Task: estimate the r²SCAN+rVV10 result for tin niobate (100) deposited on Sr₂Sn(100).
Answer: interface separation energy 2.09 J m⁻², shortest interfacial contact distance 2.45 Å and interface dipole Δ 1.46 eV